At the rev-vdW-DF2 level, Cl in place of one Al atom 4.7 Å below the Al-terminated θ-CuAl2(001) surface shows a height of Cl above the clean surface's top atoms of -4.20 Å, a displacement of Cl from the lattice site of 0.78 Å, a distance from Cl to the nearest Al of 2.39 Å, a distance from Cl to the nearest Cu of 2.77 Å, a Bader charge of Cl of -0.95 e and a largest displacement of a host atom of 0.25 Å.
According to rev-vdW-DF2, the tetragonal MoSi2(110) surface (Mo/Si-terminated) containing one Cl-on-Si point defect at a depth of 4.5 Å has a height of Cl above the clean surface's top atoms of -4.46 Å, a displacement of Cl from the lattice site of 0.09 Å, a distance from Cl to the nearest Mo of 2.52 Å, a distance from Cl to the nearest Si of 2.72 Å, a Bader charge of Cl of -0.65 e and a largest displacement of a host atom of 0.16 Å.
At the rev-vdW-DF2 level, the Si-terminated C54 TiSi2(111) slab with Cl substituted at one Si site 4.4 Å below the surface (cell edges a₀ < b₀ < c₀) (remark: the clean surface is partly reconstructed) shows a height of Cl above the clean surface's top atoms of -4.46 Å, a displacement of Cl from the lattice site of 0.10 Å, a distance from Cl to the nearest Ti of 2.49 Å, a distance from Cl to the nearest Si of 2.69 Å, a Bader charge of Cl of -0.80 e and a largest displacement of a host atom of 0.29 Å.
According to rev-vdW-DF2, substitutional Cl at the W site 5.1 Å below the Si-terminated (112) surface of tetragonal WSi2 (optimized geometry has Cl off its nominal site) has a height of Cl above the clean surface's top atoms of -5.42 Å, a displacement of Cl from the lattice site of 0.82 Å, a distance from Cl to the nearest Si of 2.11 Å, a Bader charge of Cl of -1.01 e and a largest displacement of a host atom of 0.28 Å.
According to rev-vdW-DF2, Cl in place of one Si atom 6.1 Å below the Si-terminated CoSi2(111) surface has a height of Cl above the clean surface's top atoms of -5.95 Å, a displacement of Cl from the lattice site of 0.15 Å, a distance from Cl to the nearest Co of 2.28 Å, a distance from Cl to the nearest Si of 2.75 Å, a Bader charge of Cl of -0.50 e and a largest displacement of a host atom of 0.17 Å.
According to rev-vdW-DF2, a single Cl_Mo defect on a site 2.3 Å under the stepped (321) surface of Mo has a height of Cl above the clean surface's top atoms of -2.25 Å, a displacement of Cl from the lattice site of 0.40 Å, a distance from Cl to the nearest Mo of 2.35 Å, a Bader charge of Cl of -0.72 e and a largest displacement of a host atom of 0.15 Å.